- CoNi3P8 (R-3), (01-12)-oriented surface, non-spin-polarized: DFT-r2SCAN specific surface energy 1.48 J m⁻²
- monoclinic Nd2O3, (110)-oriented surface: r2SCAN+U specific surface energy 1.09 J m⁻²
- NbMnCo2 (Fm-3m), (110)-oriented surface: DFT-r2SCAN specific surface energy 2.64 J m⁻²
- Li3Ti3Nb5Co8Si8 (Amm2), (102)-oriented surface, non-spin-polarized: DFT-r2SCAN (remark: may be polar) specific surface energy 2.20 J m⁻²
- Mn4Ni5Al3 (P3m1), (0001)-oriented surface: DFT-r2SCAN specific surface energy 2.13 J m⁻²
- Sc2AsP (P4/nmm), (001)-oriented surface: DFT-r2SCAN specific surface energy 0.68 J m⁻²
- Cd3(CO3)2 (R-3c), (01-15)-oriented surface: DFT-r2SCAN (remark: perhaps lowered by a distortion) specific surface energy 0.22 J m⁻²
- CaInTe2 (P4/mmm), (001) surface: r2SCAN+rVV10 specific surface energy 0.37 J m⁻²